a free-standing (-111) film of 5 cation layers cut from monoclinic (P21/c) Hf0.5Zr0.5O2, Hf and Zr in alternate planes, at -3% biaxial strain, bare by r2SCAN on r2SCAN+rVV10 geometries (remark: not checked against measurements) -> magnitude of the vacuum-level step across the film 0.12 eV
unsupported (100)-oriented slab of 6 cation layers from the P42/mnm body-centred tetragonal polymorph of AlN, indexing cell 5.3 × 5.3 × 3.1 Å, surface cell 2×1, HF coverage per face: 2 per 33 Å² by PBEsol on r2SCAN+rVV10 geometries (remark: not checked against measurements; sensitive to the arrangement of H) -> magnitude of the vacuum-level step across the film 0.00 eV
(001) slab in vacuum with 6 cation layers cleaved from bulk α-PbO2-type TiO2 (space group Pbcn), indexing cell 4.5 × 5.5 × 4.9 Å, surface cell 2×1, HF coverage per face: 2 per 50 Å² by LDA on r2SCAN+rVV10 geometries (remark: not checked against measurements; sensitive to the arrangement of H) -> magnitude of the vacuum-level step across the film 0.00 eV
unsupported (10-10) film of hexagonal (P-3m1) La2O3, 4 cation layers thick, indexing cell 3.9 × 3.9 × 6.1 Å, surface cell 2×1, H2O coverage per face: 2 per 48 Å² by PBEsol on r2SCAN+rVV10 geometries (remark: not checked against measurements; sensitive to the arrangement of H) -> magnitude of the vacuum-level step across the film 0.24 eV